DFT results

Q: What does HSE06-D3(BJ)//r2SCAN+rVV10 give for the reaction O-[C3H9Si]* + Ru(EtCp)(dmpd) → O-Ru(EtCp)* + [C3H9Si]dmpd (Ru(EtCp)(dmpd) = (2,4-dimethylpentadienyl)(ethylcyclopentadienyl)ruthenium) at a full inhibitor layer of (dimethylamino)trimethylsilane (bound by SiMe3(NMe2) + H* → SiC3H9* + C2H7N; 0.7 per nm²) on methylated a-SiO2 slab modeling SiOCH, bearing 2.8 Si-CH3 groups and 1.4 OH groups per nm² (A = 1.45 nm² per cell) (remark: not checked against measurements; one patch of a glass that a learned potential made; the slab may have a lower form)?
A: The transition-state energy relative to the separated reactants is 2.68 eV, the Ea from the adsorbed state is 3.46 eV, the reaction energy from the separated reactants to the adsorbed products is 1.33 eV and the E(separated products) − E(separated reactants) is 2.85 eV.

Task: estimate the RPBE-D3//r2SCAN+rVV10 result for Zr(OMe)4 adsorbed on hydroxylated α-Al2O3(0001), with 15.3 bridging OH per nm² (undissociated, 0.73 molecules/nm²) (remark: not checked against measurements; counts from the monomer, though the vapour can be largely dimers).
Answer: binding energy to the surface (negative if bound) -1.52 eV

Task: estimate the HSE06 ΔSCF on r2SCAN geometries result for a Zn atom (neighbours O at 1.90, 1.99, 2.02, 2.21 and 2.36 Å; nearest metal Ga at 2.78 Å) in reduced-density amorphous InGaZnO4 (ρ = 5.53 g cm⁻³) (melt-quench model no. 5, without defects) (remark: not checked against measurements; a learned potential made the glass).
Answer: ΔEB(Zn 2p) with respect to the pristine-film Zn average 0.10 eV

Task: estimate the DD-PBE0 on HSE06 geometries result for N on O's site in monoclinic HfO2 in P21/c (charge 0, spin 1/2, on the O site with 3 Hf at a mean 2.08 Å, about C1 symmetry, nucleus: Hf with 6 O at 2.03 to 2.25 Å and 1 N at 2.18 Å, 2.18 Å from the atom with the most spin) (remark: this charge is never the stable one).
Answer: net spin within the atom's Voronoi cell -0.005 electrons